Calculated properties

[DFT (r2SCAN)] Li3TaO4 [Pmn21], (110) surface, ending in Li over O and Li: surface energy = 0.55 J m-2
[hybrid DFT (HSE06)] 4H-SiC, defect pair of a S-on-C substitution and an O-on-C substitution: μ_spin(q = +2) = 0 μ_B, μ_spin(q = +1) = 1 μ_B, μ_spin(q = 0) = 0 μ_B
[r2SCAN with HSE06 band edges] SrMgP3O2N5 [P21/c], N vacancy, site 4e at 0.32 0.02 0.7, in the growth that favours it most (remark: further charges may be stable): charge-state +1 formation energy (E_F at the VB maximum) = -0.50 eV, charge-state 0 formation energy (E_F at the VB maximum) = 2.45 eV, charge-state -1 formation energy (E_F at the VB maximum) = 5.60 eV, charge-state -2 formation energy (E_F at the VB maximum) = 11.29 eV, charge-state -3 formation energy (E_F at the VB maximum) = 17.15 eV
[DFT (r2SCAN)] Cd2Si2AsP3 [C2], (100) surface plane, outermost layer a half layer of P, subsurface CdSi: occupied surface-state energy relative to the VBM = 0.26 eV, onset of empty surface states below the bulk CB edge = 0.37 eV, direction-averaged surface stress (tensile positive) = 1.3 N/m
[r2SCAN with HSE06 band edges] Ba2CaWO6 [I4/m], La-on-Ca substitution (remark: further charges may be stable): ZPL for capture of a valence-band hole (initial charge state 0) = 3.93 eV, relaxation energy for hole capture in charge state 0 = 0.77 eV, mean phonon energy ħω for hole capture at q = 0 = 83 meV, lower bound on the electron–phonon coupling strength (Huang–Rhys S) for hole capture at defect charge 0 = 9.3, crossing-point barrier for nonradiative multiphonon hole capture by the center in charge state 0 = 3.24 eV, vertical emission energy for radiative hole capture by the 0 state = 3.16 eV
[hybrid DFT (HSE06)] RbLiBr2 [Cmcm], (001) surface plane, outermost layer a half layer of Br, subsurface RbLiBr, from the bulk band edges: IP = 7.85 eV
[DD-RSH-CAM] AgSO3F [P21], O antisite on the F site, site 2a at 0.26 0.12 0.53 (remark: further charges may be stable): (0/−1) acceptor level above the valence band = 2.69 eV, (0/−1) acceptor level below the conduction band = 4.69 eV
[hybrid DFT (HSE06)] CuSb2F12 [P-1], (001) surface plane, outermost layer F, subsurface F and SbF, from the bulk band edges: IP = 11.44 eV
[DFT (r2SCAN)] TiRhPt2 [P4/mmm]: V/N = 14.6 Å^3/atom
[hybrid DFT (HSE06)] (Ga0.95Al0.05)2Se3 [Cc], random substitutional alloy: E_c(k ≈ (0.36, 1, −0.37)) − E_VBM = 2.45 eV
[DFT (r2SCAN)] wurtzite BeO [P63mc], defect pair of a Li-on-Be substitution and a B-on-Be substitution (remark: B_Be–Li_Be(-6) can rearrange into a lower defect; some electrons of B_Be–Li_Be(-6) may be the host's own; B_Be–Li_Be(-6) may not be converged): metastable (−5/−6) transition level above the valence band = 8.57 eV
[r2SCAN+rVV10 with HSE06 band edges] Ca6Bi2AsP [P21/c], Li-on-Ca substitution, site 4e at 0.14 0.04 0.25, in the growth that favours it most (remark: further charges may be stable): ΔH_f (E_F = E_VBM + E_g/2) = 0.87 eV
[r2SCAN+rVV10 with HSE06 band edges] Ba3Al3As5 [R-3c], Ba self-interstitial (remark: further charges may be stable): ZPL for capture of a valence-band hole (initial charge state +1) = 1.10 eV, relaxation energy for hole capture in charge state +1 = 0.12 eV, vertical emission energy for radiative hole capture by the +1 state = 0.98 eV, full width at half maximum of the emission band at 300 K for hole capture at charge +1 = 0.19 eV
[r2SCAN+rVV10] Ta3Te2 [I4/mmm], (001) surface, ending in Te over Ta: cleavage energy per unit area = 31.4 meV/Å^2, direction-averaged surface stress (tensile positive) = 0.0 N/m
[hybrid DFT (HSE06)] rutile (TiO2), defect pair of the H interstitial and an O vacancy (remark: sensitive to the host's soft mode; the atom fills the vacancy): (+1/0) donor level above the valence band = 3.18 eV, (+1/0) donor level below the conduction band = 0.20 eV
[DFT (r2SCAN)] bixbyite In2O3 [Ia-3], Sn on In's site next to Ti on In's site: association energy for (Sn_In-Ti_In)⁺² formed from Sn_In⁺¹ + Ti_In⁺¹ (energy cost of separating the pair) = -0.34 eV